Calculated properties

formula, space group, case, theory, remark, IP [eV]
hexagonal MgZnNF, "P-6m2, #187", "(11-20) face, 7.0 Å thick", HSEsol, -, 5.40
rhombohedral InTe (indium monotelluride), "R3m, #160", "free-standing 2D crystal, 3 ML", PBE+D3(BJ), doubtful, 4.89
monoclinic MnP2GeSe6, "C2, #5", "free-standing 2D crystal, 2 ML", DFT-PBE, -, 4.94
rhombohedral GeBi2Te4, "R3m, #160", "free-standing 2D crystal, 1-layer slab", rev-vdW-DF2, doubtful, 4.81
CaCdAsBr, P-6m2, "(11-20) surface, 4.8 Å film", DFT-HSE06, -, 5.32
AuBr, P42/ncm, "sheet, 5 layers", HSE06@PBE, -, 5.78
rhombohedral In2PBi, "R3m, #160", "(11-20) face, 4.4 Å thick", DFT-PBEsol, -, 4.87
tetragonal Sc2AlN3, "I4/mmm, #139", "(110) face, 8.8 Å thick", DFT (LDA), -, 3.98